Calculated properties

At the r2SCAN+rVV10//rev-vdW-DF2 level, the loss of the CH3CH(CH2)CH3 ligand from Al(CH3CH(CH2)CH3)Cl2* to form AlCl2* and CH3CH(CH2)CH3* on the Al-terminated (100) surface of NiAl (remark: the same calculation in rev-vdW-DF2 missed its lab check; the barrier may be far too high, as the top wasn't joined to the reactant; no saddle, as the path falls straight to the products) shows a forward barrier on the proposed reaction coordinate, measured from the adsorbed reactant of 0.64 eV and a peak energy of the proposed reaction pathway with respect to the gaseous reactant of -2.24 eV.
According to RPBE//rev-vdW-DF2, the reaction Co(iPr-dad)2* → Co(iPr-dad)* + iPr-dad* on Co/Si-terminated CoSi(100) precovered with 2.6 CH3 per nm² (1.56 nm² cell, iPr-dad: 1,4-diisopropyl-1,4-diazabutadiene) (remark: the program warned about an electronic state; no saddle, and the path may rise further; the reactant is unbound in this method, so this means little) has a forward barrier on the proposed reaction coordinate, measured from the adsorbed reactant of 2.05 eV.
According to rev-vdW-DF2, the reaction Al(Me-amd)(C2H5)2* → Al(Me-amd)(C2H5)* + C2H5* on Al/Cu-terminated η2-CuAl(001) (axes b < c < a) (Me-amd: N,N'-dimethylacetamidinate) (remark: this method missed its lab check; no saddle was found on the path) has a forward barrier on the proposed reaction coordinate, measured from the adsorbed reactant of 0.29 eV and a peak energy of the proposed reaction pathway with respect to the gaseous reactant of -1.59 eV.
At the rev-vdW-DF2 level, the reaction Ru(EtCp)(dmpd)* → Ru(dmpd)* + (EtCp)* on Ru(10-15) precovered with 5.9 CO per nm² (1.69 nm² cell, dmpd: 2,4-dimethylpentadienyl) (remark: this method missed its lab check on clean surfaces' barriers; no saddle was found on the path) shows a forward barrier on the proposed reaction coordinate, measured from the adsorbed reactant of 0.21 eV.
At the rev-vdW-DF2 level, the reaction H2* → 2 H* on Rh(211) precovered with 2.2 (MeCp) per nm² (1.78 nm² cell) (remark: this method missed its lab check on clean surfaces' barriers; an adsorbed state may be short-lived; it may split as it lands; no saddle, as the path falls straight to the products) shows a forward barrier on the proposed reaction coordinate, measured from the adsorbed reactant of 0.06 eV.
At the r2SCAN+rVV10//rev-vdW-DF2 level, the elementary step SiH3N(CH3)2* → N(CH3)2* + SiH3* over the Si termination of CoSi2(111) in the presence of preadsorbed chlorine (9.0 atoms/nm²) (in-plane cell area 1.12 nm²) (remark: the same calculation in rev-vdW-DF2 missed its lab check on clean surfaces' barriers; the surface itself rearranges; the layer rearranges into a higher form than its reference, and a lower one may exist; may include a further rebuilding of the surface; a lower path may have been missed; no saddle, and the path may rise further) shows a forward barrier on the proposed reaction coordinate, measured from the adsorbed reactant of 2.93 eV and a peak energy of the proposed reaction pathway with respect to the gaseous reactant of 2.52 eV.
At the rev-vdW-DF2 level, O3(a) → O2(a) + O(a) on Ir(111) precovered with 1.9 hexafluoroacetylacetonato ligands/nm² (1.61 nm² cell, hfac: hexafluoroacetylacetonate) (remark: this method missed its lab check on clean surfaces' barriers; the layer rearranges into a higher form than its reference, and a lower one may exist; an adsorbed state may be short-lived; it may split as it lands; no saddle, as the path falls straight to the products; the top lies below the separated reactants or products) shows a forward barrier on the proposed reaction coordinate, measured from the adsorbed reactant of -0.03 eV.
At the rev-vdW-DF2 level, the dissociation of adsorbed SiCl4 into adsorbed SiCl3 and Cl on the F-covered, Si-terminated Mo3Si(110) surface (14.8 F nm⁻²) (in-plane cell area 1.35 nm²) (remark: this method missed its lab check on clean surfaces' barriers; the surface itself rearranges; the layer has a lower arrangement that the search missed; the barrier may be too high, as the path starts above the reactants' lowest state; the layer rearranges into a higher form than its reference, and a lower one may exist; may include a further rebuilding of the surface; no saddle was found on the path) shows a forward barrier on the proposed reaction coordinate, measured from the adsorbed reactant of 2.21 eV.
At the r2SCAN+rVV10//rev-vdW-DF2 level, the loss of one I atom from adsorbed SiI4 to the Si/Ti-terminated Ti5Si3(0001) surface, leaving SiI3* and I* (remark: the same calculation in rev-vdW-DF2 missed its lab check; run without spin, with rev-vdW-DF2's change with spin added; the program warned about an electronic state; an earlier saddle may be higher; it probably has a faster way to split; no saddle, and the path may rise further) shows a forward barrier on the proposed reaction coordinate, measured from the adsorbed reactant of 0.01 eV and a peak energy of the proposed reaction pathway with respect to the gaseous reactant of -2.17 eV.
At the optB88-vdW//rev-vdW-DF2 level, the reaction SiI3N(CH3)2* → SiI2N(CH3)2* + I* on Si-terminated Mo5Si3(110) (remark: the same calculation in rev-vdW-DF2 missed its lab check; no saddle was found on the path) shows a forward barrier on the proposed reaction coordinate, measured from the adsorbed reactant of 0.06 eV and a peak energy of the proposed reaction pathway with respect to the gaseous reactant of -1.06 eV.
At the optB88-vdW//rev-vdW-DF2 level, the reaction SiBrI2* → SiBrI* + I* on Si-terminated ZrSi2(021) (axes c < a < b) (remark: the same calculation in rev-vdW-DF2 missed its lab check; no saddle, as the path falls straight to the products; the top lies below the separated reactants or products) shows a forward barrier on the proposed reaction coordinate, measured from the adsorbed reactant of -0.01 eV.
At the optB88-vdW//rev-vdW-DF2 level, Si2H6* → SiH3SiH2* + H* on Si-terminated TiSi(210) (b < c < a) (remark: the same calculation in rev-vdW-DF2 missed its lab check; an adsorbate has partly split; the barrier may be far too high, as the path may not begin at the reactant's lowest pose; no saddle, as the path falls straight to the products) shows a forward barrier on the proposed reaction coordinate, measured from the adsorbed reactant of 0.40 eV.
At the r2SCAN+rVV10//rev-vdW-DF2 level, the reaction SiH2I2* → SiH2I* + I* on Ni/Si-terminated NiSi(111) precovered with 1.9 acac per nm² (1.54 nm² cell, acac: acetylacetonate) (remark: the same calculation in rev-vdW-DF2 missed its lab check on clean surfaces' barriers; no saddle was found on the path) shows a forward barrier on the proposed reaction coordinate, measured from the adsorbed reactant of 0.10 eV and a maximum energy along the proposed path relative to the separately adsorbed products of 1.68 eV.
According to r2SCAN+rVV10//rev-vdW-DF2, the reaction Mo((CH3)3CN)2Cl2* → Mo((CH3)3CN)Cl2* + (CH3)3CN* on Mo(110) precovered with 14.3 Zn per nm² (1.75 nm² cell) (remark: the same calculation in rev-vdW-DF2 missed its lab check on clean surfaces' barriers; an adsorbed state may be short-lived; the barrier may be far too high, as the top wasn't joined to the reactant; no saddle, as the path falls straight to the products) has a forward barrier on the proposed reaction coordinate, measured from the adsorbed reactant of 1.06 eV.
According to r2SCAN+rVV10//rev-vdW-DF2, the reaction NiCl2* → NiCl* + Cl* on Ni-terminated δ-Ni2Si(100) (b < a < c) with 22.9 Ni per nm² preadsorbed (in-plane cell area 1.05 nm²) (remark: the same calculation in rev-vdW-DF2 missed its lab check on clean surfaces' barriers; a bond is so stretched that an adsorbate may be little more than its pieces; may include the slab's own magnetism; an adsorbed state may be short-lived; it may split as it lands; no saddle was found on the path) has a forward barrier on the proposed reaction coordinate, measured from the adsorbed reactant of 0.00 eV.
At the optB88-vdW//rev-vdW-DF2 level, Cl–H bond cleavage in HCl* on Si-terminated NbSi2(10-12) precovered to 13.7 O per nm² (in-plane cell area 1.53 nm²) (remark: the same calculation in rev-vdW-DF2 missed its lab check on clean surfaces' barriers; the surface itself rearranges; the layer rearranges into a lower form than its reference; an adsorbed state may be short-lived; only a state on top of the layer, and a chemisorbed one may have been missed; the layer has a lower arrangement that the search missed; counts from the reactant's rearranged layer; the top may be too high, as its layer is in a higher form than the reactant's; may include a further rebuilding of the surface; a lower path, on which other bonds change too, may exist; no saddle, as the path falls straight to the products) shows a forward barrier on the proposed reaction coordinate, measured from the adsorbed reactant of 0.03 eV.
At the RPBE//rev-vdW-DF2 level, I loss from adsorbed AlI3 to give AlI2* and I* on the Al/Rh termination of RhAl(110) after preadsorption of 3.0 CH2CHCH2/nm² (in-plane cell area 1.01 nm²) (remark: no saddle, and the path may rise further) shows a forward barrier on the proposed reaction coordinate, measured from the adsorbed reactant of 0.91 eV and a peak energy of the proposed reaction pathway with respect to the gaseous reactant of 0.53 eV.
At the RPBE//rev-vdW-DF2 level, the reaction Al(hfac)(CH3)2* → Al(hfac)(CH3)* + CH3* on Al/Cu-terminated θ-CuAl2(101) (hfac: hexafluoroacetylacetonate) (remark: the barrier may be far too high, as the top wasn't joined to the reactant; no saddle, as the path falls straight to the products; the reactant is unbound in this method, so this means little) shows a forward barrier on the proposed reaction coordinate, measured from the adsorbed reactant of 0.87 eV.
According to optB88-vdW//rev-vdW-DF2, H transfer from adsorbed SiH2Br2 to the Mo/Si-terminated tetragonal MoSi2(110) surface to give SiHBr2* and H* (remark: the same calculation in rev-vdW-DF2 missed its lab check; it probably has a faster way to split; no saddle was found on the path) has a forward barrier on the proposed reaction coordinate, measured from the adsorbed reactant of 0.01 eV and a peak energy of the proposed reaction pathway with respect to the gaseous reactant of -2.04 eV.
At the rev-vdW-DF2 level, the dissociation of adsorbed Ta(CH3)3Cl2 into adsorbed Ta(CH3)2Cl2 and CH3 on the Si-terminated TaSi2(10-12) surface precovered with 11.8 silicon atoms per nm² (in-plane cell area 1.53 nm²) (remark: this method missed its lab check on clean surfaces' barriers; the surface itself rearranges; no saddle, as the path falls straight to the products; further bonds break past the saddle) shows a forward barrier on the proposed reaction coordinate, measured from the adsorbed reactant of 0.01 eV and a peak energy of the proposed reaction pathway with respect to the gaseous reactant of -0.73 eV.
At the r2SCAN+rVV10//rev-vdW-DF2 level, the reaction AlCl3* → AlCl2* + Cl* on Al-terminated γ-TiAl(110) precovered with 3.7 CH3CH(CH3)O per nm² (in-plane cell area 1.37 nm²) (remark: the same calculation in rev-vdW-DF2 missed its lab check on clean surfaces' barriers; the layer rearranges into a higher form than its reference, and a lower one may exist; an adsorbed state may be short-lived; the search may have missed a lower arrangement of the layer; no saddle, as the path falls straight to the products; the slab's lower magnetic state isn't used) shows a forward barrier on the proposed reaction coordinate, measured from the adsorbed reactant of 0.08 eV.
At the rev-vdW-DF2 level, the reaction Ti(N(CH3)2)2(Cp)* → Ti(N(CH3)2)(Cp)* + N(CH3)2* on Si/Ti-terminated C54-TiSi2(131) (axes a < b < c) (remark: this method missed its lab check; no saddle was found on the path) shows a forward barrier on the proposed reaction coordinate, measured from the adsorbed reactant of 0.13 eV.
According to optB88-vdW//rev-vdW-DF2, the reaction Ru(C6H6)(chd)* → Ru(C6H6)* + chd* on Al-terminated RuAl(100) precovered with 1.2 chd per nm² (1.61 nm² cell, chd: 1,3-cyclohexadiene) (remark: the same calculation in rev-vdW-DF2 missed its lab check on clean surfaces' barriers; no saddle, and the path may rise further) has a forward barrier on the proposed reaction coordinate, measured from the adsorbed reactant of 3.07 eV and a peak energy of the proposed reaction pathway with respect to the gaseous reactant of 2.13 eV.
According to r2SCAN+rVV10//rev-vdW-DF2, Al(C2H5)3* dissociation to Al(C2H5)2* + C2H5* on Ir-precovered IrAl(110) (Al/Ir termination, 15.6 Ir adatoms nm⁻²) (in-plane cell area 1.02 nm²) (remark: the same calculation in rev-vdW-DF2 missed its lab check on clean surfaces' barriers; a bond is so stretched that an adsorbate may be little more than its pieces; an adsorbed state may be short-lived; it may split as it lands; no saddle, as the path falls straight to the products) has a forward barrier on the proposed reaction coordinate, measured from the adsorbed reactant of 0.03 eV.